Calculations on (2,4-dimethylpentadienyl)(ethylcyclopentadienyl)ruthenium adsorbed on amorphous Si3N4 with 4.3 NH2 and 4.3 NH per nm² (1.16 nm² cell, gas at 10 Pa) with transition-state theory on ωB97M-V//r²SCAN+rVV10 (remark: not checked against measurements; one patch of a glass that a learned potential made; the slab has a lower form) yield a log10(equilibrium coverage) of the molecularly adsorbed species at 250 °C, as a fraction of sites and with reactions neglected of -4.5.
Calculations on the gas-phase reaction ZrCp2(NMe2)2 → ZrCp2(NMe2) + NMe2 with a collision-limit estimate on r²SCAN-D4//PBE0-D3(BJ) (remark: not checked against measurements) yield a log10 of the upper limit to the high-pressure-limit rate constant (s⁻¹) at 200 °C of -9.0, a log10 of the upper limit to the high-pressure-limit rate constant (s⁻¹) at 300 °C of -3.9 and a log10 of the upper limit to the high-pressure-limit rate constant (s⁻¹) at 400 °C of -0.4.
With HSE06 ΔSCF on r²SCAN+rVV10 geometries, we obtain for a C atom (in C2H8GaHfO3; bonded to 3 H and Ga; one of 2 alike) of the adsorbed product of the step Hf-O-H* + GaMe3 → Hf-O-GaMe2* + CH4 (earlier: HfCl4 binds at O-H and loses Cl as HCl, then H2O replaces the grafted group's Cl with OH, releasing HCl (three times)) on silanol-terminated SiO2 (α-cristobalite, (101) face) with 4.9 single ≡Si–OH sites per nm² (coverage 0.61 per nm²) (remark: not checked against measurements; the product may have lower forms) a C 1s XPS chemical shift vs. gas-phase Ga(CH3)3 (C bonded to 3 H and Ga) of -0.33 eV.
Calculations on diffusion of interstitial oxygen in tetragonal AlTi (P4/mmm, #123) with r²SCAN+rVV10 on rescaled r²SCAN geometries (remark: not checked against measurements; run without spin, though r2SCAN would give the crystal moments; a lower path may have been missed; reaching this path from the most stable site may cost more) yield an energy barrier to diffusion parallel to the (001) plane uncorrected for zero-point vibrations of 1.33 eV and a diffusion barrier in the (001) plane with r2SCAN zero-point correction of 1.29 eV.
Calculations on the gas-phase reaction CrO2H2 → CrO2H + H with a collision-limit estimate on CCSD(T)//PBE0-D3(BJ) (remark: not checked against measurements; a large T1 diagnostic; the program warned about an electronic state) yield a log10 of the upper limit to the high-pressure-limit rate constant (s⁻¹) at 200 °C of -8.6, a log10 of the upper limit to the high-pressure-limit rate constant (s⁻¹) at 300 °C of -4.1 and a log10 of the upper limit to the high-pressure-limit rate constant (s⁻¹) at 400 °C of -1.0.
With LAK ΔSCF on r²SCAN geometries, we obtain for a hydroxyl's O at interstitial H (charge +1) in a-Ga2O3 (remark: a learned potential made the glass; without the cell's charged background, about 0.2 eV higher per unit of positive charge; some sites include a lasting rearrangement of the glass) a mean O 1s core-level binding-energy shift over 16 sites (relative to the O mean in the defect-free film) of 1.48 eV, an O 1s chemical shift with respect to the average O 1s binding energy in the defect-free film, lowest of 16 sites of 0.84 eV and an O 1s BE shift vs. the defect-free film's O mean (highest of 16 sites) of 2.05 eV.
With scalar-relativistic r²SCAN, we obtain for a pair of neutral N and I atoms in vacuum (lowest electronic state found, head-on collision, by centre-of-mass energy) (remark: not checked against measurements) a r_min at 1000 eV of 0.4581 Å and a r_min at 3000 eV of 0.2922 Å.
With HISS, we obtain for V_O near the a-Al2O3/a-SiO2 interface (2.1 Å into the amorphous Al2O3 from interface 2, at a site bonded to 3 Al) (remark: one site in one model; the same calculation in HSE06 missed its lab check) an effective correlation energy U (negative for negative-U behavior), charge state -1 of 0.03 eV.
Calculations on the unimolecular decomposition of TiO(OH)(g) to Ti(OH)(g) and O(g) with r²SCAN-D4//ωB97X-D3(BJ) (remark: not checked against measurements; a ground state's spin is unsure) yield a ΔE_diss(0 K) of 7.05 eV.
With HSE06-D3(BJ)//r²SCAN+rVV10, we obtain for the etch step *Ga + *OH + HI(g) → *Ga-I + H2O(g) (HI turning OH into H2O) on GaAs(110), with one OH on each top Ga and one H on each top As (1.35 nm² cell) (remark: not checked against measurements; a higher saddle may lie on the way; the saddle covers only a later part of the step; the surface is metastable, as it has a lower form) an activation energy from the initial state of 0.08 eV, a ΔETS (relative to the separated reactants) of -1.14 eV and an Ea,overall (largest rise from any state to a later one, incl. desorption) of 0.51 eV.
Calculations on an O atom (bonded to 1 Ga and 2 Zn; 3.75 Å from the defect) at an O vacancy holding two H (charge +2; as one H on metal and a hydroxyl; the missing O was bonded to 1 Ga and 2 Zn; nearest metals Ga at 1.8 Å, Zn at 2.5 Å, Zn at 2.8 Å, In at 3.1 Å and Ga at 3.7 Å) in low-density amorphous structure of InGaZnO4 at 4.75 grams per cubic centimetre with LAK on r²SCAN geometries (remark: such values missed their lab check; a learned potential made the glass) yield a ¹⁷O QCC (C_Q) of 4.07 MHz.
Calculations on AlMe2Cl adsorbed on bare diamond(100), with symmetric dimers (2×1) (coverage 0.99 per nm², reacted: split into AlCH2Cl (on C), CH3 (on C) and H (on C), 1 Al-C and 1 C-H bonds opened) with rev-vdW-DF2//r²SCAN+rVV10 (remark: the same calculation in r2SCAN+rVV10 missed its lab check; counts from the monomer, though the vapour can be largely dimers; other products may be lower) yield a reactive adsorption energy from the gas (negative if exothermic) of -6.49 eV.